Simulation summary

## TiNbAlC in P-6m2, (11-20) surface, 7.7 Å film
MACE-MPA-0 (machine-learned potential) results
surface formation energy: 2.35 J/m^2

## rhombohedral GaAlP2 in #160, (11-20) facet, 5.8 Å film
PET-OMat-S+D3(BJ) (machine-learned potential) results
surface formation energy: 1.14 J/m^2

## orthorhombic TiTaGe2Si2 in #22, (110) facet, 8.5 Å film
PET-OMat-S (machine-learned potential) results
surface formation energy: 1.98 J/m^2

## eta-AuSn4 in #68, (001) facet, 9.8 Å film
MACE-MPA-0 (machine-learned potential) results
surface formation energy: 0.39 J/m^2

## epsilon-FeSi-type nickel monosilicide, (001) facet, 4.5 Å film
r2SCAN meta-GGA results
remark: doubtful: it includes the strain energy of another functional's geometry
surface formation energy: 1.04 J/m^2

## trigonal GaAlN2 in #156, (11-20) facet, 9.5 Å film
PET-OMat-S (machine-learned potential) results
surface formation energy: 1.95 J/m^2

## BCT-zinc oxide, (100) facet, 5.5 Å film
rigid-ion Morse (force field) results
surface formation energy: 0.94 J/m^2

## L12 NiAu3 in Pm-3m, (111) surface, 4.6 Å film
DFT (PBEsol) results
surface formation energy: 1.17 J/m^2